Computed values

SiMe3Cl adsorbed on Si(111), with one OH on each top Si atom, coverage 0.87 per nm², intact | r2SCAN+rVV10 (remark: an idealized termination) | shortest H···Cl hydrogen-bond distance (surface O-H donor): 2.40 Å | maximum adsorption-induced Si–Cl bond length change: 0.019 Å
HCOOH on GaN(0001) terminated by a 3:1 mix of NH$_{2}$ and NH$_{3}$ on the top Ga atoms, undissociated, 0.95 molecules/nm² | r2SCAN+rVV10 (remark: the slab has an unscreened polarization field; at best metastable, as a reacted form is lower in r2SCAN+rVV10) | shortest O-H···N hydrogen bond length, from adsorbate H to acceptor N: 1.64 Å | maximum adsorption-induced O–H bond length change: 0.069 Å | maximum adsorption-induced C–O bond length change: -0.029 Å | maximum adsorption-induced C–H bond length change: 0.003 Å
HNMe2 adsorbed on AlN(10-10), with one F on each top Al and one H on each top N, undissociated, 1.08 molecules/nm² | r2SCAN+rVV10 | d$_{min}$(H···N) for N-H···N hydrogen bonds donated by the surface: 1.74 Å | maximum adsorption-induced C–N bond length change: 0.012 Å | maximum adsorption-induced C–H bond length change: -0.011 Å